Simulation summary

1. Sb2AsS2 in C2/m: r2SCAN + SOC (remark: The undoped crystal's own electrons and holes change the coefficient by 10 μV/K or more up to 10¹⁸ per cm³ at 600 K and up to 10¹⁹ at 900 K, and the second set's often at heavier doping and lower temperature too. Those values, of which some even have their sign reversed, hang on the gap, and on giving electrons and holes the same relaxation time. r2SCAN usually makes a gap too narrow. HSE06 gives these bands a gap of 0.59 eV) intrinsic carrier conc. (T = 300 K) 9.1e+15 per cm³, intrinsic carrier conc. (T = 600 K) 7.5e+17 per cm³, intrinsic carrier conc. (T = 900 K) 4.7e+18 per cm³
2. Cs2Pd3Se4 in Fmmm: HSE06 + SOC intrinsic carrier conc. (T = 900 K) 5.6e+15 per cm³
3. hexagonal K2Se2 in P-62m, hexagonal: r2SCAN + SOC (remark: The undoped crystal's own electrons and holes change the coefficient by 10 μV/K or more up to 10¹⁹ per cm³ at 900 K, and the second set's often at heavier doping and lower temperature too. Those values, of which some even have their sign reversed, hang on the gap, and on giving electrons and holes the same relaxation time. r2SCAN usually makes a gap too narrow. HSE06 gives these bands a gap of 1.54 eV) intrinsic carrier conc. (T = 600 K) 1.8e+16 per cm³, intrinsic carrier conc. (T = 900 K) 7.7e+17 per cm³
4. hexagonal LuPdAs in P-62m, hexagonal: r2SCAN + SOC (remark: The undoped crystal's own electrons and holes change the coefficient by 10 μV/K or more up to 10²⁰ per cm³ at 300 K, up to 10²¹ at 600 K and up to 10²¹ at 900 K, and the second set's often at heavier doping and lower temperature too. Those values, of which some even have their sign reversed, hang on the overlap, and on giving electrons and holes the same relaxation time. r2SCAN can close a real gap. HSE06 gives these bands no gap) intrinsic carrier conc. (T = 300 K) 1.7e+20 per cm³, intrinsic carrier conc. (T = 600 K) 2.6e+20 per cm³, intrinsic carrier conc. (T = 900 K) 3.7e+20 per cm³
5. tetragonal RhTaO4 in I4_1md, tetragonal: r2SCAN + SOC (remark: The undoped crystal's own electrons and holes change the coefficient by 10 μV/K or more up to 10¹⁸ per cm³ at 900 K, and the second set's often at heavier doping and lower temperature too. Those values hang on the gap, and on giving electrons and holes the same relaxation time. r2SCAN usually makes a gap too narrow. HSE06 gives these bands a gap of 2.72 eV) intrinsic carrier conc. (T = 600 K) 1.4e+15 per cm³, intrinsic carrier conc. (T = 900 K) 2.1e+17 per cm³
6. orthorhombic ZrAs2 in Pnma, orthorhombic: r2SCAN + SOC (remark: The undoped crystal's own electrons and holes change the coefficient by 10 μV/K or more up to 10²⁰ per cm³ at 300 K, up to 10²¹ at 600 K and up to 10²¹ at 900 K, and the second set's often at heavier doping and lower temperature too. Those values, of which some even have their sign reversed, hang on the overlap, and on giving electrons and holes the same relaxation time. r2SCAN can close a real gap. HSE06 gives these bands no gap) intrinsic carrier conc. (T = 300 K) 3.2e+20 per cm³, intrinsic carrier conc. (T = 600 K) 3.8e+20 per cm³, intrinsic carrier conc. (T = 900 K) 4.7e+20 per cm³
7. Ag2HgSiSe2S2 in Fmm2: HSE06 + SOC intrinsic carrier conc. (T = 600 K) 7.7e+14 per cm³, intrinsic carrier conc. (T = 900 K) 5.1e+16 per cm³
8. wurtzstannite Cu2ZnSiSe4: HSE06 + SOC intrinsic carrier conc. (T = 900 K) 8.7e+14 per cm³
9. tetragonal Cu3AsO4 in I-42m, tetragonal: r2SCAN + SOC (remark: The undoped crystal's own electrons and holes change the coefficient by 10 μV/K or more up to 10²¹ per cm³ at 300 K, up to 10²¹ at 600 K and up to 10²¹ at 900 K, and the second set's often at heavier doping and lower temperature too. Those values, of which some even have their sign reversed, hang on the overlap, and on giving electrons and holes the same relaxation time. r2SCAN can close a real gap. HSE06 gives these bands a gap of 0.39 eV) intrinsic carrier conc. (T = 300 K) 5.8e+20 per cm³, intrinsic carrier conc. (T = 600 K) 8.1e+20 per cm³, intrinsic carrier conc. (T = 900 K) 1.1e+21 per cm³
10. cubic ordered Ga0.75Al0.25Sb in P-43m, cubic: r2SCAN + SOC (remark: The undoped crystal's own electrons and holes change the coefficient by 10 μV/K or more up to 10¹⁸ per cm³ at 600 K and up to 10¹⁹ at 900 K, and the second set's often at heavier doping and lower temperature too. Those values, of which some even have their sign reversed, hang on the gap, and on giving electrons and holes the same relaxation time. r2SCAN usually makes a gap too narrow. HSE06 gives these bands a gap of 0.83 eV) intrinsic carrier conc. (T = 300 K) 2.4e+14 per cm³, intrinsic carrier conc. (T = 600 K) 1.2e+17 per cm³, intrinsic carrier conc. (T = 900 K) 1.4e+18 per cm³
11. CuBSeS in I212121: r2SCAN + SOC intrinsic carrier conc. (T = 900 K) 1.8e+15 per cm³
12. monoclinic PdP2 in C2/c, monoclinic: HSE06 + SOC intrinsic carrier conc. (T = 600 K) 7.1e+15 per cm³, intrinsic carrier conc. (T = 900 K) 3.4e+17 per cm³
13. Ba2SrBN3 in P4/mmm: r2SCAN + SOC (remark: The undoped crystal's own electrons and holes change the coefficient by 10 μV/K or more up to 10¹⁸ per cm³ at 900 K, and the second set's often at heavier doping and lower temperature too. Those values hang on the gap, and on giving electrons and holes the same relaxation time. r2SCAN usually makes a gap too narrow. HSE06 gives these bands a gap of 1.80 eV) intrinsic carrier conc. (T = 600 K) 1.6e+15 per cm³, intrinsic carrier conc. (T = 900 K) 1.3e+17 per cm³
14. monoclinic BiIn3S4 in Cc, monoclinic: HSE06 + SOC intrinsic carrier conc. (T = 600 K) 2e+15 per cm³, intrinsic carrier conc. (T = 900 K) 1.3e+17 per cm³
15. trigonal Ge3TeSe2 in P3m1, trigonal: HSE06 + SOC intrinsic carrier conc. (T = 300 K) 3.9e+14 per cm³, intrinsic carrier conc. (T = 600 K) 2.2e+17 per cm³, intrinsic carrier conc. (T = 900 K) 2.5e+18 per cm³
16. tetragonal Cu2InGaTe4 in I-42m, tetragonal: HSE06 + SOC intrinsic carrier conc. (T = 300 K) 4e+13 per cm³, intrinsic carrier conc. (T = 600 K) 5.2e+16 per cm³, intrinsic carrier conc. (T = 900 K) 7.7e+17 per cm³
17. rhombohedral HgAsP in R3m, rhombohedral: r2SCAN + SOC (remark: The undoped crystal's own electrons and holes change the coefficient by 10 μV/K or more up to 10¹⁸ per cm³ at 600 K and up to 10¹⁹ at 900 K, and the second set's often at heavier doping and lower temperature too. Those values, of which some even have their sign reversed, hang on the gap, and on giving electrons and holes the same relaxation time. r2SCAN usually makes a gap too narrow. HSE06 gives these bands a gap of 0.70 eV) intrinsic carrier conc. (T = 300 K) 1.1e+15 per cm³, intrinsic carrier conc. (T = 600 K) 5.2e+17 per cm³, intrinsic carrier conc. (T = 900 K) 5.3e+18 per cm³
18. hexagonal NaSrAs in P-62m, hexagonal: r2SCAN + SOC intrinsic carrier conc. (T = 900 K) 3.9e+15 per cm³
19. tetragonal CaAg2F8 in I422, tetragonal: r2SCAN + SOC intrinsic carrier conc. (T = 900 K) 2.3e+16 per cm³
20. monoclinic CaSn5Se6 in C2/m, monoclinic: r2SCAN + SOC (remark: The undoped crystal's own electrons and holes change the coefficient by 10 μV/K or more up to 10¹⁹ per cm³ at 600 K and up to 10¹⁹ at 900 K, and the second set's often at heavier doping and lower temperature too. Those values hang on the gap, and on giving electrons and holes the same relaxation time. r2SCAN usually makes a gap too narrow. HSE06 gives these bands a gap of 0.35 eV) intrinsic carrier conc. (T = 300 K) 2.7e+16 per cm³, intrinsic carrier conc. (T = 600 K) 1.3e+18 per cm³, intrinsic carrier conc. (T = 900 K) 7.9e+18 per cm³
21. hexagonal ScIr3B4 in P6_3/m, hexagonal: r2SCAN + SOC (remark: The undoped crystal's own electrons and holes change the coefficient by 10 μV/K or more up to 10²¹ per cm³ at 300 K, up to 10²¹ at 600 K and up to 10²¹ at 900 K, and the second set's often at heavier doping and lower temperature too. Those values hang on the overlap, and on giving electrons and holes the same relaxation time. r2SCAN can close a real gap. HSE06 gives these bands no gap) intrinsic carrier conc. (T = 300 K) 3.9e+20 per cm³, intrinsic carrier conc. (T = 600 K) 5.1e+20 per cm³, intrinsic carrier conc. (T = 900 K) 7.1e+20 per cm³
22. orthorhombic ZnAlON in Pmc2_1, orthorhombic: r2SCAN + SOC intrinsic carrier conc. (T = 900 K) 4e+15 per cm³
23. monoclinic BeGeAsP in Cc, monoclinic: r2SCAN + SOC (remark: The undoped crystal's own electrons and holes change the coefficient by 10 μV/K or more up to 10¹⁸ per cm³ at 900 K, and the second set's often at heavier doping and lower temperature too. Those values hang on the gap, and on giving electrons and holes the same relaxation time. r2SCAN usually makes a gap too narrow. HSE06 gives these bands a gap of 1.33 eV) intrinsic carrier conc. (T = 600 K) 4.5e+15 per cm³, intrinsic carrier conc. (T = 900 K) 2e+17 per cm³
24. monoclinic BiTeSe in C2/m, monoclinic: r2SCAN + SOC (remark: The undoped crystal's own electrons and holes change the coefficient by 10 μV/K or more up to 10¹⁹ per cm³ at 300 K, up to 10²⁰ at 600 K and up to 10²⁰ at 900 K, and the second set's often at heavier doping and lower temperature too. Those values, of which some even have their sign reversed, hang on the gap, and on giving electrons and holes the same relaxation time. r2SCAN usually makes a gap too narrow. HSE06 gives these bands a gap of 0.04 eV) intrinsic carrier conc. (T = 300 K) 2.2e+18 per cm³, intrinsic carrier conc. (T = 600 K) 2.1e+19 per cm³, intrinsic carrier conc. (T = 900 K) 6.7e+19 per cm³